First-principles data

[r²SCAN shifted to the HSE06 gap] TaSbO₄ (Cmc2₁): direct absorption onset at α = 1 μm⁻¹ = 4.22 eV, calculated E_onset − Eg = 0.31 eV, direct absorption onset at α = 10 μm⁻¹ = 4.51 eV, α at 589 nm (direct transitions only) = 0.00 per μm, ideal solar cell efficiency for a 0.5 μm thick absorber with direct absorption only = 0.0 %
[r²SCAN shifted to the HSE06 gap] hafnium diphosphate (HfP₂O₇) (P-1): direct absorption onset at α = 1 μm⁻¹ = 7.50 eV, calculated E_onset − Eg = 0.19 eV, direct absorption onset at α = 10 μm⁻¹ = 7.60 eV, α at 589 nm (direct transitions only) = 0.00 per μm, ideal solar cell efficiency for a 0.5 μm thick absorber with direct absorption only = 0.0 %
[r²SCAN shifted to the HSE06 gap] Rb3Y3PtO8 (R-3m): direct absorption onset at α = 1 μm⁻¹ = 4.58 eV, calculated E_onset − Eg = 1.23 eV, direct absorption onset at α = 10 μm⁻¹ = 4.89 eV, α at 589 nm (direct transitions only) = 0.00 per μm, ideal solar cell efficiency for a 0.5 μm thick absorber with direct absorption only = 0.1 %
[r²SCAN shifted to the HSE06 gap] NASICON-type sodium dizirconium tris(phosphate): direct absorption onset at α = 1 μm⁻¹ = 6.47 eV, calculated E_onset − Eg = 0.27 eV, direct absorption onset at α = 10 μm⁻¹ = 6.63 eV, α at 589 nm (direct transitions only) = 0.00 per μm, ideal solar cell efficiency for a 0.5 μm thick absorber with direct absorption only = 0.0 %
[r²SCAN shifted to the HSE06 gap] La₂O₂(O₂) (C2/m): direct absorption onset at α = 1 μm⁻¹ = 5.47 eV, calculated E_onset − Eg = 0.19 eV, direct absorption onset at α = 10 μm⁻¹ = 5.93 eV, α at 589 nm (direct transitions only) = 0.00 per μm, ideal solar cell efficiency for a 0.5 μm thick absorber with direct absorption only = 0.0 %
[r²SCAN shifted to the HSE06 gap] Ba3La4O9 (R3): direct absorption onset at α = 1 μm⁻¹ = 4.89 eV, calculated E_onset − Eg = 0.51 eV, direct absorption onset at α = 10 μm⁻¹ = 5.45 eV, α at 589 nm (direct transitions only) = 0.00 per μm, ideal solar cell efficiency for a 0.5 μm thick absorber with direct absorption only = 0.0 %
[r²SCAN+rVV10 shifted to the HSE06 gap] PrFe(CN)₆·4H₂O (Cmcm) (remark: 4f levels left out): direct absorption onset at α = 1 μm⁻¹ = 3.13 eV, calculated E_onset − Eg = 0.19 eV, direct absorption onset at α = 10 μm⁻¹ = 4.65 eV, α at 589 nm (direct transitions only) = 0.00 per μm, ideal solar cell efficiency for a 0.5 μm thick absorber with direct absorption only = 1.3 %
[r²SCAN+rVV10 shifted to the HSE06 gap] C₁₁H₁₈CdO₁₀ (P-1): direct absorption onset at α = 1 μm⁻¹ = 4.97 eV, calculated E_onset − Eg = 0.04 eV, direct absorption onset at α = 10 μm⁻¹ = 5.00 eV, α at 589 nm (direct transitions only) = 0.00 per μm, ideal solar cell efficiency for a 0.5 μm thick absorber with direct absorption only = 0.0 %
[r²SCAN shifted to the HSE06 gap] rubidium hafnium oxide Rb₄HfO₄ (P-1): direct absorption onset at α = 1 μm⁻¹ = 4.76 eV, calculated E_onset − Eg = 0.67 eV, direct absorption onset at α = 10 μm⁻¹ = 5.75 eV, α at 589 nm (direct transitions only) = 0.00 per μm, ideal solar cell efficiency for a 0.5 μm thick absorber with direct absorption only = 0.0 %
[r²SCAN+rVV10 shifted to the HSE06 gap] BaMnS2 (Pnma): direct absorption onset at α = 1 μm⁻¹ = 3.21 eV, calculated E_onset − Eg = 0.39 eV, direct absorption onset at α = 10 μm⁻¹ = 3.71 eV, α at 589 nm (direct transitions only) = 0.00 per μm, ideal solar cell efficiency for a 0.5 μm thick absorber with direct absorption only = 3.0 %
[r²SCAN+rVV10 shifted to the HSE06 gap] C₁₂H₈CdN₂O₄S (P-42₁m): direct absorption onset at α = 1 μm⁻¹ = 3.52 eV, calculated E_onset − Eg = 0.24 eV, direct absorption onset at α = 10 μm⁻¹ = 4.47 eV, α at 589 nm (direct transitions only) = 0.00 per μm, ideal solar cell efficiency for a 0.5 μm thick absorber with direct absorption only = 1.1 %
[r²SCAN+rVV10 shifted to the HSE06 gap] rubidium thallium gallium bromide RbTlGa₂Br₈ (R-3): direct absorption onset at α = 1 μm⁻¹ = 4.59 eV, calculated E_onset − Eg = 0.23 eV, direct absorption onset at α = 10 μm⁻¹ = 4.98 eV, α at 589 nm (direct transitions only) = 0.00 per μm, ideal solar cell efficiency for a 0.5 μm thick absorber with direct absorption only = 0.0 %